DFT results

Fe₁₄CoNi (I4/mmm, no. 139), +2% biaxial strain in the (001) plane, other dimensions held
functional: MACE-MPA-0 (machine-learned potential)
energy relative to the unstrained cell: 12.53 meV/atom
mean in-plane stress, positive in tension: 8.137 GPa

Pb2SnS3 (Pmmn)
functional: LDA
volume: 24.2 Å³/atom

Mn2Co4SiGe (P4/mmm), -2% biaxial strain in the (001) plane
functional: PBEsol+SOC
magnetic moment: 1.25 μB/atom

ZrSn₂S₆ (P3̄1m, no. 162), P-31m order with 33% unlike pairs
functional: EV93
electron effective mass: 0.56 m_e

Ag₆Si₂O₇ (silver pyrosilicate) (P2/c, no. 13)
functional: GW (G0W0@PBEsol)
remark: doubtful: the cell may not be fully relaxed
onset of strong absorption (10 per μm): 2.575 eV
reflectance at 589 nm: 17.97 %
extinction coefficient at 589 nm: 0.145

RbNiO6I (P312), at 1.5 GPa
functional: DD-RSH-CAM
calculated band gap: 4.72 eV

Na₄Y₂ScInS₈ (C2/m, no. 12)
functional: PBEsol
hole mass (harmonic mean over directions): 0.506 m_e

LaAlO₃ (lanthanum aluminate) (P2₁/m, no. 11)
functional: HSE06
formation energy: -3.37 eV/atom
lab value: LaAlO3 (perovskite, R-3c): formation enthalpy -1801.6 kJ/mol (298 K)

Li₂MnSiSe₄ (I4̄2m, no. 121), +1.5% biaxial strain in the (001) plane
functional: PBEsol
electron effective mass: 1.42 m_e

CBrN (Pmmn, no. 59)
functional: rVV10
calculated band gap: 4.48 eV

MgAg₂MnO₄ (P2/m, no. 10)
functional: MACE-MPA-0 (machine-learned potential)
bulk modulus: 118 GPa

BaAuN (C2/c)
functional: HSE06
calculated smallest direct gap: 0.718 eV

TiNb₂CoCu₆ (P4mm, no. 99)
functional: PBEsol
formation energy: 0.02 eV/atom

ZrTeS₂ (Pm, no. 6)
functional: LDA
remark: doubtful: it includes the strain energy of another functional's geometry
formation energy: -1.09 eV/atom

Mg₃HfAu₄ (P4/mmm, no. 123)
functional: r2SCAN
lattice constant a: 3.255 Å
lattice constant c: 13.58 Å
density: 11.99 g/cm³
mean distance to the nearest neighbour: 2.850 Å

enargite-type copper selenophosphate, -3% biaxial strain in the (001) plane, other dimensions held
functional: r2SCAN
mean distance to the nearest neighbour: 2.275 Å
shortest distance from Cu to its first shell of neighbours: 2.334 Å
longest distance from Cu to its first shell of neighbours: 2.378 Å

TiGeO4 (I41/amd), on the lattice of ZrGeO4
functional: HSE06
calculated band gap: 3.88 eV

C₆H₇FO₃ (P1, no. 1)
functional: LDA
calculated band gap: 4.76 eV

Mg₃Y₂CuAu (C2, no. 5), C2 order
functional: r2SCAN
calculated band gap: 0.00 eV

IrNi3 (C2/m)
functional: vdW-DF-C09
magnetic moment: 0.42 μB/atom

CrPt₆Au (P4/mmm, no. 123), spins alternating (110) planes
functional: r2SCAN
density: 19.21 g/cm³
mean distance to the nearest neighbour: 2.743 Å

LaReIn₅ (P4/mmm, no. 123)
functional: MACE-MPA-0 (machine-learned potential)
shear modulus (Hill average): 37.25 GPa
Young's modulus (Hill average): 93.72 GPa
elastic constant C11: 119.6 GPa
elastic constant C12: 31.52 GPa
elastic constant C13: 48.59 GPa
elastic constant C33: 86.60 GPa

BiAs2SbSe2Te4 (Pm)
functional: LDA
remark: doubtful: it includes the strain energy of another functional's geometry
formation energy: -0.07 eV/atom

Co₂AlSi (Fm3̄m, no. 225), spins ferromagnetic
functional: r2SCAN
elastic constant C44: 145.6 GPa
largest spin moment on one atom: 0.735 μB
Poisson's ratio (Hill average): 0.265
longitudinal speed of sound in a polycrystal: 7.602 km/s
transverse speed of sound in a polycrystal: 4.296 km/s
elastic Debye temperature: 643.5 K

VGa₂O₄ (Imma, no. 74)
functional: PBEsol
volume: 10.6 Å³/atom

MgTiAg₄ (Cmmm, no. 65)
functional: r²SCAN+SOC
formation energy: -0.05 eV/atom

Ag₂GeS₃ (Cm, no. 8)
functional: WC
remark: doubtful: it includes the strain energy of another functional's geometry
energy relative to the Imm2 order: 99.08 meV/atom

TaMnC (P6̄2m, no. 189)
functional: rSCAN
density of states within about 0.2 eV of the Fermi level: 0.515 states/eV per atom

NbPt₃ (I4/mmm, no. 139)
functional: r2SCAN
density: 17.98 g/cm³
mean distance to the nearest neighbour: 2.787 Å
lattice constant a: 3.941 Å
lattice constant c: 8.066 Å
mean distance from the Pt site to its 12 nearest neighbours: 2.808 Å

MoTiSe₃Te (Cm, no. 8)
functional: HSE06
density of states within about 0.2 eV of the Fermi level: 0.270 states/eV per atom

CsHAs2MoO9 (P21/c)
functional: HSE06
calculated band gap: 5.00 eV

Ga₄Al₃NAs₆ (R3m, no. 160)
functional: PET-OMat-S (machine-learned potential)
volume: 22.0 Å³/atom